AlRu$_6$Si$_2$Ti$_3$ (space group C2/m), (010) surface plane; r2SCAN meta-GGA; surface energy: 2.61 J/m²
yttrium metaborate (YB$_3$O$_6$) (space group P$\bar{1}$), (101) surface plane; r²SCAN+rVV10; surface energy: 0.74 J/m²
B$_2$CdIr$_5$MgNi (space group P4$_2$/mnm), (100) surface plane; r2SCAN meta-GGA; surface energy: 2.12 J/m²
F$_4$KS$_2$U$_2$ (space group I4/mmm), (001) surface plane; r2SCAN meta-GGA; surface energy: 0.55 J/m²
Ca2Ti4O7 (space group I4/mmm), (110) surface; r2SCAN meta-GGA; surface energy: 1.15 J/m²
Au$_3$Cu$_6$Si (space group C2/m), (111) surface plane; r2SCAN meta-GGA; surface energy: 1.21 J/m²
N$_3$ScTi$_5$ (space group C2/m), (100) surface plane; r2SCAN meta-GGA; surface energy: 2.42 J/m²
I$_2$TaTe$_2$ (space group C2/m), (001) surface plane; r²SCAN+rVV10; surface energy: 0.13 J/m²
MoSiTi$_2$ (space group F$\bar{4}$3m), (210) surface plane; r2SCAN meta-GGA; surface energy: 1.94 J/m²
Ag13Zn2 (space group P-1), (10-1) surface; r2SCAN meta-GGA; surface energy: 0.96 J/m²
hexaindium heptasulfide (In$_6$S$_7$) (space group P2$_1$/m), (001) surface plane; r2SCAN meta-GGA; surface energy: 0.24 J/m²
BrPS$_2$Zn$_4$ (space group I$\bar{4}$2m), (101) surface plane; r2SCAN meta-GGA; surface energy: 0.42 J/m²
YAl3C3 (space group P63/mmc), (20-21) surface; r2SCAN meta-GGA (remark: may be polar); surface energy: 1.94 J/m²
Hf$_8$N (space group P$\bar{3}$m1), (10$\bar{1}$0) surface plane; r2SCAN meta-GGA; surface energy: 2.13 J/m²
C$_{10}$InN$_{20}$Zn$_9$ (space group P1), (111) surface plane; r2SCAN meta-GGA; surface energy: 0.37 J/m²
Ac3AgS2 (space group Cmcm), (101) surface; r²SCAN+rVV10; surface energy: 0.80 J/m²
boron oxide (B$_2$O$_3$) (space group R$\bar{3}$c), (0001) surface plane; r2SCAN meta-GGA; surface energy: 0.06 J/m² [observed: B2O3 (phase not stated): mean surface energy = 0.096 J/m² (solid)]
Ga$_4$TmZr (space group C2/m), (10$\bar{3}$) surface plane; r2SCAN meta-GGA; surface energy: 1.21 J/m²
AlF$_4$In (space group C2/c), (100) surface plane; r2SCAN meta-GGA (remark: may be polar); surface energy: 1.68 J/m²
ClHOZn (space group Pbca), (102) surface plane; r2SCAN meta-GGA; surface energy: 0.30 J/m²
Ti5O4 (space group I4/m), (110) surface; r2SCAN meta-GGA; surface energy: 1.46 J/m²
theta-CuAl2 (space group I4/mcm), (101) surface; GGA-PBEsol; surface energy: 1.32 J/m²
MoTiV (space group P3m1), (0001) surface plane; r2SCAN meta-GGA; surface energy: 2.43 J/m²
MoSi2O7 (space group P2/c), (010) surface; r²SCAN+U+rVV10; surface energy: 0.29 J/m²